Computed values

compound  space group  case  theory  remark  calculated band gap [eV]  measured
Ti$_{2}$ZnN  R-3m  +0.8% uniaxial strain along [1-100]  PBEsol  -  0.00  -
dirubidium manganese tetrafluoride (Rb$_{2}$MnF$_{4}$)  Fmmm  -  LDA  -  1.92  -
AgCo$_{4}$Ni$_{3}$  P3m1  -2.25% biaxial strain in the (0001) plane  HSE06  -  0.00  -
AuPd2CuSn2  P3m1  +1% uniaxial strain along [1-100]  GAM  -  0.00  -
MgMnO$_{3}$  Cmcm  -  HSE06  not the ground state  2.82  -
Sc$_{4}$PdAu$_{2}$Ga  R-3m  -  LDA  -  0.00  -
BiTeS  C2/m  -1% biaxial strain in the (001) plane  HSE06  -  0.00  -
cubic perovskite lanthanum gallium oxide  -  -  HSE06+D3  -  4.77  LaGaO3 (orthorhombic perovskite, Pnma): band gap = 4.4 eV
TlInCl6  C2  -3.6% biaxial strain in the (001) plane, other dimensions held  HSE06+D3  -  3.89  -
orthorhombic nickel monosilicide  Pnma  +3.6% shear strain between [001] and [100]  WC  -  0.00  unstrained NiSi (Pnma): band gap = 0 eV (metallic, no gap)
Mg2Zn2S3Se  R-3m  -  GW (G0W0 from HSE06)  -  1.40  -
GaSF  Amm2  -  HSE06+D3  -  3.43  -